Calculated properties

formula  space group  case  functional  result
RuNi2Cu2Al5(110) surface  P4/mmm  8.4 Å film  DFT-PBEsol  density of states within about 0.2 eV of the Fermi level 0.427 states/eV per atom
BaSrSiO4  P2_1/m  neutral strontium monovacancy, 28-atom cell  N12  calculated widest gap near the Fermi level 4.669 eV; calculated gap between filled and empty levels 0.000 eV
NaO(110) surface  Cmce  4.3 Å film  DFT-HSE06  calculated smallest direct gap 3.058 eV
YMnSiN(100) surface  P4/nmm  7.2 Å film  DFT-PBEsol  density of states within about 0.2 eV of the Fermi level 0.544 states/eV per atom; spin polarisation near the Fermi level -14.70 %; largest spin moment on one atom 2.546 μB
SrH2PbO2Br2  Cm  -  DFT-r2SCAN  lattice constant a 11.57 Å; lattice constant b 4.080 Å; lattice constant c 7.510 Å; density 5.187 g/cm³; mean distance to the nearest neighbour 1.799 Å; β of the conventional cell 118.0 °
V4Mo3  R-3m  -  DFT-r2SCAN  lattice constant a 4.281 Å; lattice constant c 18.72 Å
Cr3Si-type Mo3Pt  -  arsenic incorporated on the platinum sublattice, 12.5% As  HSE12s  density of states within about 0.4 eV of the Fermi level 0.734 states/eV per atom
ScNbCo2  P4/mmm  -  DFT-PBEsol  longitudinal speed of sound in a polycrystal 5.019 km/s; transverse speed of sound in a polycrystal 2.315 km/s; elastic Debye temperature 319.1 K